[PBEsol ΔSCF on r2SCAN+rVV10 geometries] Ru(0001), with a quarter layer of O in hcp hollows (2×2), C atom (bonded to 3 C and N; one of 2 alike) of intact adsorbed Mo(NtBu)2(NMe2)2, coverage 0.57 per nm² (remark: not checked against measurements): core-level C 1s binding-energy shift (relative to C bonded to N and 3 C in gaseous Mo(NtBu)2(NMe2)2, after adding the adsorbate-free surface's work function) = 0.00 eV
[r2SCAN] W replacing Si at the coherent interface between C54-TiSi2(001) and O-terminated α-quartz SiO2(0001), interfacial area of 0.59 nm² per solute, 1:1 surface-cell matching, rotated 0.1°, strains of -2.9% and -3.4% applied to SiO2, a the shortest and c the longest lattice axis (remark: not checked against measurements; an idealized interface, with no sites tried inside the SiO2; may not be fully relaxed; may depend strongly on the coverage; the host has moments that may be an artifact; the conductor would break within itself first; the fracture surfaces are metastable; the bare oxygen-rich face may have a lower form): surface segregation energy of a substitutional solute from bulk TiSi2 onto the TiSi2 fracture surface (< 0 when bound) = -1.73 eV
[B3LYP-D4/C-PCM with no outer waters] [Mn(C10H12N2O8)(H2O)]2- in aqueous media, pentagonal bipyramidal, sextet, ligand bound by 2 amine N and 4 carboxyl O; ligand, in any protonation state: ethylenediaminetetraacetate: O–H bond length of the H with the most positive partial charge = 0.969 Å, zero-point energy correction = 682.1 kJ/mol, co-ordination number of the manganese centre = 7
[r2SCAN] wurtzite AlN (space group P63mc), Hf substitutional on Al (Hf_{Al}), total spin moment of 0 μB in the +1 charge state and 1 μB in the 0 charge state (remark: such barriers missed their lab check, and real ones can be far lower): electron capture barrier Eb (classical, CCD, initial charge state q = +1) = 0.03 eV, activation barrier for capture of an electron at charge +1, Marcus model = 0.04 eV
[r2SCAN+rVV10] amorphous Si3N4 substrate covered with NH2 at 4.3 per nm² and NH at 4.3 per nm², etch step (*N)SiF3 + HCl(g) → *NH + SiClF3(g) (HCl breaking the last Si-N back bond; once the site has reacted with 2 HF), at the silicon atom originally bound to fluorine at 1.57, 1.58 and 1.59 Å and to nitrogen at 1.68 Å, with the 1.68 Å bond being cleaved, 1.16 nm² slab model (remark: not checked against measurements; a proton is already shared or passed in the adsorbed state; one patch of a glass that a learned potential made; one site of one small amorphous model; the reference surface relaxed to a lower form; the surface is metastable, as it has a lower form): pre-reaction adsorption energy (negative = favorable) = -1.10 eV
[HSE06 on r2SCAN+rVV10 geometries] layered hexagonal (held flat) GaN with Mg on 37.5% of the cation sites and W on 12.5% of the cation sites, stress-free, one quasi-random Ga24Mg18W6N48 cell (remark: not checked against measurements; an electronic state is unsure): ΔE vs. wurtzite (B4) = 128.1 meV per formula unit
[r2SCAN + transition-state theory with a kT/h prefactor] Ge dangling bond with mixed back-bonding (two Si, one Ge) near SiO2-covered relaxed Si0.5Ge0.5(001), 0.5 Å into the Si0.5Ge0.5 from interface 2, total charge 0, reaction: Ge-H → bare Ge + H on a nearby anion (remark: one path at one site in one model; the same calculation in HSE06 missed its lab check): log10 of the ZPE-corrected forward rate constant in s⁻¹ at 125 °C = -10.7, log10 of the ZPE-corrected forward rate constant in s⁻¹ at 400 °C = -0.8
[HSE06 ΔSCF on r2SCAN+rVV10 geometries] bare GaAs(110), surface As atom (bonded to 3 Ga, and to Al of the adsorbate; 0.2 Å below the adsorbate-free surface's top heavy atom) beside intact adsorbed AlEt3, coverage 0.74 per nm² (remark: its lab check passed, but had no case like this; partly dissociated, with a bond stretched by over 18%): As 3d5/2 relative binding energy (substrate line set to zero) = 0.24 eV
[r2SCAN+rVV10] surface-fluorinated monoclinic ZrO2(-111) (F coverage: 18.0 atoms/nm²), ligand transfer F* + Si(CH3)3(NMe2) → NMe2* + SiF(CH3)3, which hands NMe2 to a top Zr atom (originally bonded to 5 F and 3 O), cell area 1.33 nm² (remark: not checked against measurements; the starting site has a lower form; the surface is metastable, as it has a lower form): pre-reaction adsorption energy, negative for a bound state = -0.63 eV, energy of reaction between the separated reactants and the separated products = 0.02 eV, energy of the adsorbed product state with respect to the separated reactants = -0.30 eV, reaction energy of the product desorption step = 0.31 eV, ΔEr between separated reactants and separated products, surface in its lowest-lying structure found = -0.14 eV
[r2SCAN] amorphous Ga-Zn oxide (Ga:Zn = 1:5), Zn atom (bonded to 4 O; 3.26 Å from the defect) at an O vacancy holding one H (charge -1; as H on metal; the missing O was bonded to 1 Ga and 3 Zn; nearest metals Ga at 1.7 Å, Zn at 1.8 Å, Zn at 2.3 Å, Zn at 2.6 Å and Zn at 3.1 Å) (remark: such values missed their lab check; a learned potential made the glass; it may ionize in a larger cell; metals trap two of the electrons, and in HSE06 such forms are almost never as stable as charge +1): ⁶⁷Zn quadrupole coupling C_Q (eQV_zz/h) = 20.2 MHz, quadrupole asymmetry parameter η = 0.58
[rev-vdW-DF2//r2SCAN+rVV10] CoCl2(10-14) with an extra CoCl2 formula unit, reaction Co(acac)2* → Co(acac)2(g) at the added Co atom (originally bonded to 4 Cl), cell area 1.49 nm² (remark: not checked against measurements; another spin state is close in energy; its electronic state is in doubt): desorption energy of the etching product = 1.24 eV
[r2SCAN+rVV10] (101)-oriented alpha-cristobalite SiO2 with a silanol number of 4.9 OH/nm2 (all single silanols), reaction Si-O-H* + InMe3 → Si-O-InMe2* + CH4 (next cycle's ligand exchange; following O-H* + SiCl4 → O-SiCl3* + HCl and then O-SiCl3* + H2O → O-SiCl2(OH)* + HCl and then O-SiCl2(OH)* + H2O → O-SiCl(OH)2* + HCl and then O-SiCl(OH)2* + H2O → O-Si(OH)3* + HCl; the grafted Si is bonded to one O of the surface), simulation cell of area 1.63 nm²: ΔZPE (adsorbed reactants → transition state) = -0.11 eV, change in zero-point energy from the separated reactants to the transition state = -0.06 eV, ZPE contribution to the adsorption energy of the intact reactant = 0.05 eV, zero-point vibrational energy (ZPVE) correction to the energy of reaction, from separated reactants to separated products = 0.04 eV
[DD-PBE0 on HSE06 geometries] monoclinic HfO2 (space group P21/c), Ca on Hf's site next to Zr on Hf's site, charge -1, spin 1/2, about C1 symmetry (remark: this charge is never the stable one): integrated spin density summed over all Ca sites = 0.01 electrons, integrated spin density summed over all Hf sites = -0.02 electrons, integrated spin density summed over all O sites = 1.01 electrons, integrated spin density summed over all Zr sites = 0.00 electrons
[r2SCAN+rVV10] 4H-SiC(000-1), with one H on each top C atom, etch step (*Si)3CH + H(g) → (*Si)2CH2 + *Si• (H• breaking the C-Si back bond, from the C side), 0.98 nm² cell (remark: not checked against measurements; on the hexagonally stacked one of this polytype's two terraces): pre-reaction adsorption energy (negative = favorable) = -0.08 eV, product energy relative to the separated reactants = 0.38 eV
[r2SCAN+rVV10 on rescaled rev-vdW-DF2 geometries] F in-diffusion at Al-terminated Al3Ti(110), F_ads → F_sub for the weakest-bound of 4 adatoms per cell (5.7 atoms nm⁻²), minimum-energy sites, subsurface site taken within the first 2.15 Å, coadsorbates staying on the surface (remark: not checked against measurements; a lower route may have been missed): overall electronic energy barrier (w/o ZPVE) = 3.04 eV
[r2SCAN+rVV10] a free-standing (101) film of 6 cation layers cut from tetragonal (P42/nmc) ZrO2, indexed on a 3.6 × 3.6 × 5.2 Å cell, bare, doped with 1 La for Zr and 1 F for O per 45 Å² cell, dopants in the outermost cation layer (remark: this method missed its lab check): energy change on moving La from the middle of the film to the given site (negative if favorable) = -2.027 eV per La
[optB88-vdW//rev-vdW-DF2] step in which adsorbed AlH(CH3)2Cl and adsorbed RuCl3 react to give adsorbed Al(CH3)2Cl and adsorbed RuHCl3 on Al/Ru-terminated RuAl(110) (remark: this method puts whole depositions too far uphill): ΔE_rxn (species adsorbed separately) = -0.76 eV
[LAK on r2SCAN geometries] amorphous In-Ga mixed oxide with a molar In-to-Ga ratio of 3:1, In atom (bonded to 5 O; 3.11 Å from the defect) at an O vacancy (charge +2; the missing O was bonded to 3 In and 1 Ga; nearest metals Ga at 2.0 Å, In at 2.3 Å, In at 2.7 Å, In at 2.8 Å and In at 3.1 Å) (remark: such values missed their lab check, which had only other elements; a learned potential made the glass): ¹¹⁵In nuclear quadrupole coupling constant (C_Q) = 259 MHz
[r2SCAN] (210)-oriented CoSi2 surface (space group Fm-3m), CaF2 prototype, 15.4 Å slab, (1×1) cell, relaxed, split where adjacent atomic planes are 0.59 Å apart, on the Si-terminated face (other face Co-terminated), the Si atom 1.02 Å below the topmost atom (remark: r2SCAN probably overstates the clean faces' magnetism): outward displacement from the ideal bulk position = 0.05 Å, in-plane displacement from the bulk position = 0.05 Å, partial charge from Bader analysis = 0.30 e, closest Si-Co contact = 2.317 Å
[r2SCAN with a full core hole] a-InGaZnO (In:Ga:Zn = 1:3:2), O atom (neighbours Ga at 1.86 Å (which has 5 O), Ga at 1.86 Å (5 O), Ga at 2.05 Å (6 O)), defect-free, melt-quenched sample 5, broadened by 1 eV, energy scale aligned to the experimental peak of ZnO (remark: such values missed their lab check; a learned potential made the glass): E_onset (O K-edge, σ = 0.25 Mb) = 531.98 eV, normalized first moment of the O K-edge XAS spectrum over 528–548 eV = 539.02 eV, position of the 1st of 3 absorption peaks at the O K edge = 533.9 eV, O K-edge NEXAFS peak energy (2nd peak out of 3) = 535.8 eV, energy position of peak 3 of 3 in the O K-edge absorption spectrum = 540.1 eV
[CCSD(T)//ωB97X-D3(BJ)] gas-phase formation of TiH4 and SiH3F from TiH3F and SiH4 via ligand exchange (remark: not checked against measurements): ΔHr(T = 298 K) = 121.7 kJ/mol
[HISS] chlorine interstitial defect in amorphous In-Ga-Zn oxide of metal composition In:Ga:Zn = 5:1:6, at a site where it rests at charge -1 as a chloride ion, with Cl bonded to Zn at 2.45 Å, Zn at 2.53 Å, In at 2.63 Å, In at 2.75 Å, Fermi level at the conduction band minimum, against ½Cl2 (remark: a learned potential made the glass; not checked against measurements; one site in one model): ΔEf (charge -1) = -0.65 eV
[RPBE//r2SCAN+rVV10] bare (110)-oriented rutile SnO2 surface, etch step *OH + *OH → *O + H2O(g) (H2O forming from OH and a neighbouring OH; once the site has reacted with 2 HF), in-plane cell area of 1.29 nm² (remark: not checked against measurements; sensitive to the slab's thickness; the initial surface may have a lower form): Ea = 2.06 eV, reverse activation energy relative to the adsorbed products = 0.78 eV
[r2SCAN] amorphous In-Ga oxide (In:Ga = 1:5), In atom (bonded to 4 O; to 5 O without the defect; 2.22 Å from the defect) at an O vacancy holding one H (charge +1; as H on metal; the missing O was bonded to 1 In and 2 Ga; nearest metals Ga at 1.7 Å, In at 2.2 Å, Ga at 2.8 Å, Ga at 3.0 Å and Ga at 3.3 Å) (remark: not checked against measurements; a learned potential made the glass; includes a lasting rearrangement of the glass; without the cell's charged background, about 0.2 eV higher per unit of positive charge; with the core hole its sign may differ): ΔEB(In 1s, initial state) with respect to the pristine-film In average = 0.49 eV, initial-state In 1s core-level binding energy shift relative to the same atom in the defect-free structure = 0.24 eV
[PBE0-D3(BJ)/SMD//B3LYP-D4] H3O⁺-assisted hydrolytic cleavage of the Ge–O linkage of GeF3-OSiH3 (a molecular model of SiGe oxide) in water, 3 additional explicit H₂O, etchant at 1 mol L⁻¹, associative reaction path (remark: this method missed its lab check; the change with temperature is unreliable): per-bond log10 TST rate (rate in s⁻¹) for 1 M etchant at T = 80 °C = 3.8, per-bond log10 TST rate (rate in s⁻¹) for 1 M etchant at T = 160 °C = 3.4
[r2SCAN-D4//rev-vdW-DF2] solid Sr(C13H25N2)2 (C13H25N2 has SMILES CC(=CC(C)=NC(C)(C)C)[N-]C(C)(C)C), P21/c molecular crystal with 4 formula units in the primitive unit cell (remark: the same calculation in rev-vdW-DF2 missed its lab check on differences between like compounds): magnitude of the static lattice energy (vibrations neglected) = 129.3 kJ/mol, ΔH_sub(298 K) estimated as ΔE_static − 2RT = 124.3 kJ/mol, D4 contribution to ΔE_sub (static) = 95.7 kJ/mol
[PBE0-D3(BJ)/SMD//B3LYP-D4 with no outer waters] aqueous conversion of [Cd(C4H5O6)(H2O)6]⁺ (capped trigonal prismatic, singlet, ligand bound by 1 carboxyl O, protonated at alcohol O ×2 and carboxyl O) to [Cd(C4H5O6)(H2O)5]⁺ (octahedral, singlet, ligand bound by 1 carboxyl O, protonated at alcohol O ×2 and carboxyl O), balanced by liquid water; ligand, in any protonation state: L-tartrate (remark: not checked against measurements): standard-state Gibbs free energy change (25 °C) = -21.4 kJ/mol
[HSE06] ordered Hf0.5Zr0.5O2 (space group Pc), Ti substitutional on Hf paired with a F substitutional on O (Ti_{Hf}–F_{O}), polar orthorhombic phase, Hf and Zr in alternate (001) planes, charge 0, spin 1/2, on the O site with 2 Hf and 1 Zr at a mean 2.11 Å, about C1 symmetry, nucleus: Zr with 7 O at 2.04 to 2.25 Å, 3.35 Å from the atom with the most spin (remark: hardly checked against measurements for such a metal; the isotropic part lacks core polarization): ⁹¹Zr anisotropic hyperfine coupling constant b (A∥ = a + 2b) = 0.29 MHz
[DD-r2SCAN] MgO (space group Fm-3m), H interstitial paired with a Ga substitutional on Mg (H_{i}–Ga_{Mg}), ground-state configuration in each charge state (remark: the pair may not be bound; not checked against measurements): (2+/0) CTL above the VBM = 5.34 eV, dε(+2/0)/dP, referenced to the VBM = 19 meV/GPa, pressure coefficient of the energy separation from the (+2/0) level up to the CBM = 46 meV/GPa
[LAK on r2SCAN geometries] P-4m2 phase of InAlP2 in which zinc substitutes for 12.5% of the indium atoms (1.4×10²¹ dopants per cm³), ordered alloy phase, periodic dopants in the neutral charge state, undoped r2SCAN lattice vectors, spin-orbit effects omitted (remark: not checked against measurements): Fermi level position below the VBM in a rigid-band model of the undoped host with the same number of holes = 0.282 eV, rigid-band density of states at the Fermi level of the undoped host at the same hole concentration = 9.7e+21 per eV per cm³
[DD-RSH-CAM] ordered Mg0.5Zn0.5Se (space group P-4m2), Ag interstitial (Ag_{i}), ordered alloy: nearest-neighbour Ag–Se distance, charge state +1 = 2.63 Å, nearest-neighbour Ag–Se distance, charge state -1 = 2.50 Å
[RPBE on rescaled r2SCAN geometries] OsSi (space group Pm-3m) (remark: not checked against measurements): ballistic conductance per cross-sectional area of the bulk crystal for [011] transport at 300 K = 0.481 ×10¹⁵ S/m²